FeGaIr2 [#123] was studied in r²SCAN, where its avg. Bader charge (Ir) equals -0.86 e, its avg. Bader charge (Fe) equals 0.86 e and its avg. Bader charge (Ga) equals 0.85 e. AlMnRuTa [#216] was studied in r²SCAN, where its Mn–Al nearest-neighbor distance equals 2.63 Å, its Ta–Mn nearest-neighbor distance equals 2.63 Å and its Ta–Ru nearest-neighbor distance equals 2.63 Å. Within r²SCAN, CaIr2Si2 [#139] is found to have a formation energy of -1.02 eV/atom. BaGa2(P2O7)2 [P-1] was studied in r²SCAN, where its E(VB) − E(VB−1) equals 0.05 eV. CoS [#176] was studied in r²SCAN, where its avg. Bader charge (Co) equals 0.70 e and its avg. Bader charge (S) equals -0.70 e. AuInTi2 [#123] was studied in r²SCAN, where its In NQCC (absolute value) equals 264 MHz and its highest NQR transition frequency for In equals 44.0 MHz. CeNaSSe [#160] was studied in r2SCAN+rVV10, where its occupation n_5d per Ce atom equals 1.7, its occupation n_4f per Ce atom equals 1.2, its normalized first moment of the occupied Ce 4f projected density of states about the VBM equals -0.31 eV, its occupation n_4p per Se atom equals 4.8, its normalized first moment of the occupied Se 4p projected density of states about the VBM equals -2.76 eV and its occupation n_3p per S atom equals 4.8. GeMoPt2Si2 [#26] was studied in r²SCAN, where its formation energy equals -0.55 eV/atom. Ni4S4Ti [#121] was studied in r²SCAN, where its Ni–S nearest-neighbor distance equals 2.17 Å and its Ti–S nearest-neighbor distance equals 2.29 Å. Y2AgIn [Fm-3m] was studied in r²SCAN, where its avg. Bader charge (Y) equals 1.56 e, its avg. Bader charge (Ag) equals -1.35 e and its avg. Bader charge (In) equals -1.76 e. K3Sn2Br7 [I4/mmm] was studied in r2SCAN+rVV10 shifted to the HSE06 gap, where its calculated offset of the absorption onset above the band gap equals 0.00 eV, its E_onset (direct absorption, α = 10/μm) equals 2.01 eV, its direct optical absorption coefficient α at λ = 589 nm equals 12 per μm and its η_max of an ideal 0.5 μm thick solar cell (direct transitions only) equals 32.9 %. Within r²SCAN, Sc2Co3Ru [R-3m] is found to have a plasma energy of 3.71 eV, an rms band velocity at the Fermi level of 3.40 ×10⁵ m/s, a resistivity–mean free path product (ρλ) of 14.3 ×10⁻¹⁶ Ω m², a smallest principal plasma frequency of 3.35 eV, a largest intraband plasma frequency of 4.33 eV and a best-axis ρλ of 10.9 ×10⁻¹⁶ Ω m². Hg2Ho [#191] was studied in r²SCAN, where its formation energy equals -0.48 eV/atom. Within r²SCAN, Cr3GaSe8Ti [#160] is found to have a linear pressure coefficient of Eg of -9.4 meV/GPa, a calculated volumetric deformation potential of the energy gap of 0.53 eV, a calculated change in the smallest direct energy gap per unit volumetric strain of 0.53 eV, a d ln μ/d ln V of the magnetic moment μ of 0.35 and a bulk modulus of 57.1 GPa. Within r²SCAN, BaMg2Y [#123] is found to have a saturation magnetization of 0.024 T and a degree of spin polarisation at the Fermi energy of -12 %. Cl6NpPbRb [#163] was studied in r2SCAN+U, where its distance to the convex hull equals 50 meV atom⁻¹ and its mass per unit volume equals 3.74 g/cc. Within r2SCAN+rVV10, LiLaBi2 [P4/nmm] is found to have an imaginary dielectric function ε2 (interband only) at 0.5 eV of 26, an imaginary dielectric function ε2 (interband only) at 0.75 eV of 11, an imaginary dielectric function ε2 (interband only) at 1 eV of 6.6, an imaginary dielectric function ε2 (interband only) at 1.25 eV of 5.7, an imaginary dielectric function ε2 (interband only) at 1.5 eV of 6.6 and an imaginary dielectric function ε2 (interband only) at 2 eV of 11. Mg4Mn6O15Tl [#155] was studied in r2SCAN+U shifted to the HSE06 gap, where its refractive index in the long-wavelength limit equals 2.40, its optical dielectric constant equals 5.75, its refractive index at 589 nm equals 2.84, its static electronic birefringence equals 0.040, its birefringence (λ = 589 nm) equals 0.144 and its E_onset (direct absorption, α = 1/μm) equals 2.29 eV. YAu2Zn5 [Immm] was studied in r²SCAN, where its mean atomic volume equals 17.6 Å3/atom. Bi2In6Pt [#189] was studied in r2SCAN+rVV10 (remark: elastically unstable), where its mass per unit volume equals 9.21 g/cc. Within r²SCAN, MoNb5Sb2 [#115] is found to have a B0 of 190 GPa. (H3O)Cr(H5O2)F5·2H2O [Pc] was studied in r2SCAN+U+rVV10, where its O–H nearest-neighbor distance equals 0.98 Å, its H–F nearest-neighbor distance equals 1.52 Å and its Cr–F nearest-neighbor distance equals 1.89 Å. Al8Sc [#139] was studied in r²SCAN, where its mean atomic volume equals 16.7 Å3/atom. Within r²SCAN, ScZr [#63] is found to have an orbital-resolved DOS at EF for Sc 3d (eV⁻¹ per Sc atom) of 0.84 and an orbital-resolved DOS at EF for Zr 4d (eV⁻¹ per Zr atom) of 0.75. Within r²SCAN, CuGe3Sr2 [#69] is found to have a CIELAB lightness of 72, an a* (CIELAB colour) of -1, a CIELAB b* of -2 and a chroma in the CIE L*a*b* colour space of 2. Cl8Na2PbV [#10] was studied in r2SCAN+U+rVV10, where its formation energy equals -1.50 eV/atom. Within r²SCAN, Fe2InNi8 [#12] is found to have an occupation n_3d per Fe atom of 6.6, a barycentre of the filled part of the Fe 3d band referenced to the Fermi energy of -3.50 eV, an occupation n_3d per Ni atom of 8.8, a barycentre of the filled part of the Ni 3d band referenced to the Fermi energy of -2.17 eV, an occupation n_5s per In atom of 1.3 and a barycentre of the filled part of the In 5s band referenced to the Fermi energy of -7.01 eV. Within HSE06, Br4Cs10O3 [#139] is found to have a calculated energy band gap of 1.72 eV. Within HSE06, SSn [#38] is found to have a calculated fundamental gap including spin–orbit effects of 0.00 eV. As measured, SSn (Pnma) has a band gap of 1.1 eV. Within r²SCAN, AuGa10La2 [#139] is found to have an imaginary dielectric function ε2 (interband only) at 0.5 eV of 95, an imaginary dielectric function ε2 (interband only) at 0.75 eV of 46, an imaginary dielectric function ε2 (interband only) at 1 eV of 34, an imaginary dielectric function ε2 (interband only) at 1.25 eV of 36, an imaginary dielectric function ε2 (interband only) at 1.5 eV of 34 and an imaginary dielectric function ε2 (interband only) at 2 eV of 29. RbCe(SO4)2·H2O [P21/c] was studied in r2SCAN+U, where its B/G equals 1.81, its longitudinal wave speed cL equals 4.05 km/s, its transverse sound velocity equals 2.29 km/s, its average elastic wave velocity vm equals 2.54 km/s, its Debye temperature TD equals 318 K and its minimum phonon thermal conductivity equals 0.84 W m⁻¹ K⁻¹. Within r2SCAN+rVV10 shifted to the HSE06 gap, C16H12N2O8Zn [#43] is found to have a refractive index in the long-wavelength limit of 1.74, an optical dielectric constant of 3.04, a refractive index at 589 nm of 1.79, a static electronic birefringence of 0.333, a birefringence (λ = 589 nm) of 0.373 and an Abbe no. of 23.